formula	theory	remark	result
Ti$_3$B$_4$(001) with a Ti$_3$O(0001) overlayer	r2SCAN+rVV10	-	work per unit area to separate the interface into two free surfaces 3.43 J/m²; shortest distance across the interface 2.57 Å; work function of the film minus that of the substrate 0.92 eV
trigonal La$_2$O$_3$(0001) with a Ti$_9$Se$_2$(010) overlayer	r2SCAN+rVV10	this method failed a lab check: work of separation	work per unit area to separate the interface into two free surfaces 1.55 J/m²
Fd-3m LiGa(111) on P6222 NbSi2(0001)	r2SCAN+rVV10	-	work per unit area to separate the interface into two free surfaces 1.36 J/m²; shortest distance across the interface 2.40 Å; work function of the film minus that of the substrate -1.29 eV
AlP(110) with an Al$_2$Ge$_2$O$_7$(11-1) overlayer	r2SCAN+rVV10	-	work per unit area to separate the interface into two free surfaces 1.13 J/m²; shortest distance across the interface 1.80 Å; interface dipole potential step ΔV 0.20 eV
K(110) coating on Al-terminated V$_2$AlC(0001)	r2SCAN+rVV10	-	reversible work per unit area to separate the interface into two free surfaces 0.85 J/m²; W$_{ad}$ (capped at 2γ_metal) 0.26 J/m²; contact angle (CA) 0 °; interlayer distance at the interface 3.15 Å
VNi$_3$(001) with a Pd$_4$S(001) overlayer	r2SCAN+rVV10	-	work per unit area to separate the interface into two free surfaces 4.62 J/m²; shortest distance across the interface 2.44 Å; work function of the film minus that of the substrate -0.20 eV
Bi$_2$Te$_3$(0001) with a SiSe$_2$(100) overlayer	r2SCAN+rVV10	-	work per unit area to separate the interface into two free surfaces 0.14 J/m²; shortest distance across the interface 3.74 Å; interface dipole potential step ΔV -0.06 eV
Ag(111) coating on Bi$_2$O$_3$(010)	r2SCAN+rVV10	this method failed a lab check: a work of adhesion's change between two substrates	reversible work per unit area to separate the interface into two free surfaces 0.55 J/m²; W$_{ad}$ (capped at 2γ_metal) 0.55 J/m²; contact angle (CA) 124 °
Pm-3m YPd3(110) on P63/mmc TiSe(10-10)	r2SCAN+rVV10	-	work per unit area to separate the interface into two free surfaces 1.97 J/m²; shortest distance across the interface 2.39 Å; work function of the film minus that of the substrate 0.56 eV
Cu$_2$ZnGeSe$_4$(001) with a SrPd$_5$(10-10) overlayer	r2SCAN+rVV10	this method failed a lab check: work of separation	work per unit area to separate the interface into two free surfaces 1.58 J/m²
MgSiAs$_2$(110) with a ZrNi$_3$(10-10) overlayer	r2SCAN+rVV10	this method failed a lab check: work of separation	work per unit area to separate the interface into two free surfaces 2.74 J/m²
PrMg$_2$(111) with an Al(111) overlayer	r2SCAN+rVV10	-	work per unit area to separate the interface into two free surfaces 2.02 J/m²; shortest distance across the interface 2.81 Å; work function of the film minus that of the substrate 0.88 eV